Computed values

r2SCAN on HSE06 geometries run on MgO (space group Fm-3m), interstitial O (O_{i}), charge +1, spin 1/2, about C2h symmetry, nucleus: O with 1 O at 1.32 Å and 3 Mg at 1.95 to 2.12 Å, part of the defect and with the most spin, mean of 2 alike (remark: in a test radical the isotropic part was over 25% off the all-electron value) finished: ¹⁷O isotropic hyperfine coupling constant = -41.9 MHz, ¹⁷O anisotropic hfi parameter (A∥ − a)/2 = -60.5 MHz
HSE06 run on monoclinic HfO2 (space group P21/c), interstitial Ti, net spin 1 μB at charge -1 and 0 μB at charge -2 finished: charge-state transition level (-1/-2) referenced to the VBM = 5.50 eV, charge-state transition level (-1/-2) under the CBM = 0.22 eV